Ni6InGaN (space group I-4m2, #119) by r2SCAN meta-GGA => density of states within about 0.4 eV of the Fermi level 0.597 states/eV per atom
ScAgV2O7 (space group C2, #5) by mBJ => computed smallest direct gap 2.168 eV
TiMo3 (space group Fm-3m, #225) by vdW-DF => density of states within about 0.2 eV of the Fermi level 0.793 states/eV per atom, mean Fermi velocity 5.749 10⁵ m/s
Zr4ZnCdC (space group P-1, #2) by HSE06 hybrid DFT => density of states within about 0.4 eV of the Fermi level 0.531 states/eV per atom
Ni4InSn2Sb (space group Pmm2, #25) by r2SCAN+rVV10 => density of states within about 0.2 eV of the Fermi level 0.498 states/eV per atom
In4Al2Sb3As3 (space group P-4m2, #115), +2.4% biaxial strain in the (001) plane by M08-HX => computed smallest direct gap 2.475 eV, median energy of the optical transitions 6.140 eV
Cs3NbSe2Te2 (space group Fmm2, #42) by r2SCAN+rVV10+SOC => formation energy -1.2 eV per atom
Na3CrH6 (space group C2/m, #12), -1% biaxial strain in the (001) plane by HSE06 hybrid DFT => largest spin moment on one atom 2.985 μB, median energy of the optical transitions 7.820 eV, energy relative to the unstrained cell 0.541 meV/atom, mean in-plane stress, positive in tension -0.664 GPa
Sc3N (space group R-3c, #167) by TPSS => density of states within about 0.2 eV of the Fermi level 1.337 states/eV per atom
Sr3NbFe2S9 (space group P-3m1, #164) by PET-OMat-S (machine-learned potential) => formation energy -1.0 eV per atom
SrMn2N3 (space group Cmcm, #63), -1.5% biaxial strain in the (010) plane by PBEsol+DMFT => largest lasting moment of a d shell in the paramagnet 0.595 μB, largest instantaneous moment of a d shell 1.988 μB, mass enhancement of the quasiparticles 1.686
NaIn3As2Se2 (space group P-4m2) by PET-MAD-S 1.6 (machine-learned potential) (remark: without LO-TO splitting) => highest zone-center phonon 232 cm⁻¹
CeAu6Si2 (space group P4/mmm, #123) by DFT (PBEsol) => formation energy -0.4 eV per atom
Sr4CaZn (space group P4/mmm) by r2SCAN meta-GGA => volume 45 Å³ per atom
Rh5RuAl6 (space group Cmmm) by DFT (PBEsol) => density of states within about 0.4 eV of the Fermi level 0.177 states/eV per atom, shear modulus (Hill average) 124.5 GPa, Young's modulus (Hill average) 313.2 GPa, Poisson's ratio (Hill average) 0.257, longitudinal speed of sound in a polycrystal 6.813 km/s, transverse speed of sound in a polycrystal 3.894 km/s
Sr5Ag (space group P4/mmm, #123) by r2SCAN+SOC (remark: doubtful: it includes the strain energy of another functional's geometry) => formation energy -0.1 eV per atom
In2Ga2BAs5 (space group Cm, #8), -2% uniaxial strain along [100] by HSE06 hybrid DFT => longest distance from In to its first shell of neighbours 2.623 Å, mean transverse strain 0.362 %
Ba2Se3 (space group P-1, #2) by DFT (PBEsol) => lattice constant a 5.096 Å, lattice constant b 5.121 Å, lattice constant c 6.619 Å, density 5.194 g/cm³, mean distance to the nearest neighbour 2.895 Å
Li2RaTiSe4 (space group I-42m, #121) by DFT (PBEsol) => computed smallest direct gap 1.552 eV
Ag2CdSiS3Te (space group Cm, #8), +2.4% biaxial strain in the (001) plane by HSE03 => computed smallest direct gap 1.430 eV
RbCrSe2 (space group C2/c, #15) by r2SCANh => computed band gap 1.5 eV
BaCo6As2 (space group P4/mmm), +1.6% biaxial strain in the (001) plane by r2SCAN meta-GGA => density of states within about 0.2 eV of the Fermi level 0.818 states/eV per atom, spin polarisation near the Fermi level -52.36 %, largest spin moment on one atom 2.058 μB
AlB4P3As2 (space group R3m, #160) by DFT (PBEsol) => computed band gap 0.0 eV
Co2Ni2AgAl5 (space group P2/m, #10) by DFT (PBEsol) => volume 12 Å³ per atom